{"compound": "rhombohedral Ti2SnN", "space_group": "R-3m, #166", "method": "mBEEF", "calculated VBM–CBM gap [eV]": 0.00}
{"compound": "rhombohedral PdPbF6", "space_group": "R-3m, #166", "method": "HSE06", "calculated VBM–CBM gap [eV]": 3.27}
{"compound": "trigonal SrPbSO6", "space_group": "P312, #149", "method": "PBEsol+D3(BJ)", "calculated VBM–CBM gap [eV]": 1.49}
{"compound": "B3N2Sb", "space_group": "R32", "method": "HSE06", "calculated VBM–CBM gap [eV]": 1.03}
{"compound": "PbZnSe2", "space_group": "Cm", "method": "DSH", "calculated VBM–CBM gap [eV]": 1.87}
{"compound": "rhombohedral Li2CdSnBr6", "space_group": "R3, #146", "method": "GW (G0W0@r2SCAN)", "calculated VBM–CBM gap [eV]": 4.08}
{"compound": "trigonal Hf2SnS3Se3", "space_group": "P3m1, #156", "method": "LDA (VWN)", "remark": "doubtful: the gap is so narrow that the bands may be crossed or inverted", "calculated VBM–CBM gap [eV]": 0.10}
{"compound": "monoclinic CaAuInGa", "space_group": "C2/m, #12", "system": "under 4.5 GPa", "method": "HSE12", "calculated VBM–CBM gap [eV]": 0.00}
{"compound": "monoclinic Mg3Zn3S2Se2Te2", "space_group": "C2, #5", "method": "mBEEF", "calculated VBM–CBM gap [eV]": 2.16}
{"compound": "rhombohedral thallium(I) hexafluoroarsenate", "space_group": "R-3, #148", "system": "-1.5% isotropic strain within the (11-20) plane", "method": "r2SCAN", "calculated VBM–CBM gap [eV]": 5.35}
{"compound": "monoclinic InAl2As2Bi", "space_group": "Pm, #6", "method": "SOGGA11", "calculated VBM–CBM gap [eV]": 0.00}
{"compound": "orthorhombic ordered KCuSe0.25S0.75", "space_group": "Imm2, #44", "system": "-1.2% isotropic strain within the (010) plane", "method": "DD-RSH-CAM", "calculated VBM–CBM gap [eV]": 2.03}
{"compound": "cubic ordered PdAl0.75In1.25", "space_group": "P-43m, #215", "method": "HSE06", "calculated VBM–CBM gap [eV]": 0.00}
{"compound": "BaCd2N2", "space_group": "P-3m1", "method": "LDA", "calculated VBM–CBM gap [eV]": 0.00}
{"compound": "1T-hafnium(IV) selenide", "system": "[11-20] axis strained uniaxially by -0.5%", "method": "CAM-B3LYP", "calculated VBM–CBM gap [eV]": 3.65, "lab value": "HfSe2 (P-3m1): band gap = 1.13 eV (n-type)"}
{"compound": "La2NiP2", "space_group": "I4/mmm", "method": "HSE06", "calculated VBM–CBM gap [eV]": 0.00}